Computed values

At the LDA level, a copper atom occupying a zinc lattice site (site 5 of 6) in Cd2Zn6S5Te3 in P3m1, #156 (1-in-18 replacement) (remark: doubtful) shows a net spin moment of the cell of 0.000 μB and a largest spin moment on one atom of 0.000 μB.

According to PBEsol, a niobium atom occupying a manganese lattice site (next to 7 Al and 5 Mn) in rhombohedral Mn5Al8 (1-in-10 replacement) (remark: doubtful) has a density of states within about 0.4 eV of the Fermi level of 0.669 states/eV per atom, a spin polarisation near the Fermi level of -7.11 %, a net spin moment of the cell of 1.847 μB and a largest spin moment on one atom of 1.444 μB.

At the LDA level, a chlorine atom occupying a phosphorus lattice site (site 3 of 8) in TaNbMo2P4 in P3m1, #156 (x_Cl = 12.5%) shows a density of states within about 0.4 eV of the Fermi level of 0.482 states/eV per atom.

At the LDA level, a neutral gold monovacancy in PtAuAl4 in P4/mmm, #123 (24-atom supercell, referenced to the pure elements) (remark: doubtful: it includes the strain energy of another functional's geometry) shows a defect formation energy of 3.20 eV.

According to r2SCAN, a (11-20) slab of B2NP in R3m, #160 (5.8-Å-thick slab) has an ionization energy of 5.30 eV.

At the HSE06 level, a (110) slab of Sr2MgSn in Fm-3m, #225 (17.0-Å-thick slab) shows a calculated band gap of 0.00 eV.

At the PBEsol level, a (001) slab of HfNi4P2 in P4_2/mnm, #136 (8.8-Å-thick slab) shows a surface energy of 2.28 J/m2.

According to PBEsol, a (100) slab of Nb2Fe in I4/mcm, #140 (9.0-Å-thick slab) has a work function of 3.44 eV.

At the vdW-DF2 level, a neutral Sr interstitial in Sr2CaPt8Pd in C2/m (36-atom cell, from the pure elements) (remark: doubtful: it includes the strain energy of another functional's geometry) shows a defect formation energy of 3.17 eV.

According to SCAN+rVV10, Ti2Ru3Ni2Al3 in C2/m, #12 (remark: doubtful: it includes the strain energy of another functional's geometry) has an energy of formation of -0.85 eV/atom.

According to HSE03, cubic perovskite BaNbO3 in Pm-3m (remark: doubtful) has a density of states within about 0.4 eV of the Fermi level of 0.261 states/eV per atom.

According to PBEsol+SOC, the (110) surface of rutile VO2 in P42/mnm (6.4 Å film) has a net moment of 0.33 μB/atom.

At the HSE06 level, a (11-20) slab of Sc4InSnC2 in P-6m2, #187 (6.6-Å-thick slab) (remark: doubtful: it includes the strain energy of another functional's geometry) shows a surface energy of 1.49 J/m2.

According to PET-OMat-S (machine-learned potential), a neutral N interstitial in Mn4GeS8 in R-3m (26-atom cell, from the pure elements) has a defect formation energy of 2.12 eV.

According to r2SCAN, a neutral indium-on-scandium antisite in ScHf4In5 in P4/mmm, #123 (40-atom supercell, referenced to the pure elements) has a defect formation energy of 0.82 eV.

According to PBEsol, Hf2B3 in Cmcm, #63 has a density of states within about 0.2 eV of the Fermi level of 0.325 states/eV per atom, a shear modulus (Hill average) of 210.9 GPa, a Young's modulus (Hill average) of 485.5 GPa, a Poisson's ratio (Hill average) of 0.151, a longitudinal speed of sound in a polycrystal of 6.572 km/s and a transverse speed of sound in a polycrystal of 4.213 km/s.

At the PBEsol level, a (100) slab of NaCaClBr2 in Cmcm, #63 (4.1-Å-thick slab) shows an ionization energy of 6.82 eV.

At the HSE06 level, a (100) film of MgRuGa (roughly 10 angstroms thick, using the ordered phase's crystallographic axes, outermost gallium atoms replaced by zinc) (remark: doubtful) shows a work function of 4.26 eV.

According to HSE06, a (001) slab of CaLaSe2 in I4_1/amd, #141 (11.9-Å-thick slab) (remark: doubtful: the k-mesh, or the interpolation on it, may be too coarse) has a density of states within about 0.2 eV of the Fermi level of 0.266 states/eV per atom.

According to PET-OMat-S (machine-learned potential), a (100) slab of W2NiP3 in C2/m, #12 (18.2-Å-thick slab) has a surface energy of 1.71 J/m2.

At the PBEsol level, Ta3HfO8 in Pmmm, #47 shows an energy of formation of -2.87 eV/atom.

At the r2SCAN level, a (10-10) slab of BaIrO3 in P6_3mc, #186 (4.9-Å-thick slab) shows a mean distance to the nearest neighbour of 2.147 Å, a distance between the film's outermost nuclei of 3.123 Å and a shortest distance between two atoms of 2.011 Å.

At the PBEsol level, KPdH in Cmcm, #63 shows a lowest optical phonon at the zone centre (negative if imaginary) of 45.77 cm⁻¹.

According to LDA, a lead atom occupying a silver lattice site in CsAgTeS3 in P2_1/c, #14 (1-in-4 replacement) (remark: doubtful: it includes the strain energy of another functional's geometry) has a substitution energy of 0.55 eV.

According to HSE06, Sc2In2GaN5 in R3m has a calculated widest gap near the Fermi level of 2.127 eV and a calculated gap between filled and empty levels of 2.127 eV.

At the HSE06 level, a neutral F vacancy in a sheet of YFBr2 (36-atom cell) shows a height between the outermost atoms of 3.838 Å, a mean outward shift of the defect site's first shell of neighbours of -0.035 Å and a largest shift of a host atom of 0.063 Å.

According to PET-MAD-S 1.6 (machine-learned potential), a (100) slab of ScAlGe in P4/nmm, #129 (3.9-Å-thick slab) has a surface energy of 1.27 J/m2.

At the vdW-DF-cx level, Pd6AgGa2 in Fmmm, #69 (remark: doubtful: it includes the strain energy of another functional's geometry) shows an energy of formation of -0.39 eV/atom.

According to r2SCAN+SOC, a (100) slab of KAgF3 in Pnma, #62 (12.3-Å-thick slab) has a work function of 6.30 eV.

At the LDA level, a zinc atom occupying a molybdenum lattice site in A15 Mo3Ge (1-in-24 replacement) (remark: doubtful: it includes the strain energy of another functional's geometry) shows a substitution energy of 1.61 eV.

According to r2SCAN+D3(BJ), Ti4GeC2P in P-6m2 has a density of states within about 0.4 eV of the Fermi level of 0.379 states/eV per atom.

According to vdW-DF3-opt1, an arsenic atom occupying a copper lattice site in NiAs-type SnCu in P6_3/mmc, #194 (x_As = 25%) has a density of states within about 0.4 eV of the Fermi level of 0.406 states/eV per atom.